crystal & symmetry & method & remark & highest optical phonon frequency at Γ [cm⁻¹] \\
\hline
Ta2O5 & Pbam & r2SCAN & without LO-TO splitting & 1022 \\
trigonal RbAlSbH & P3m1, trigonal & r2SCAN & without LO-TO splitting & 1637 \\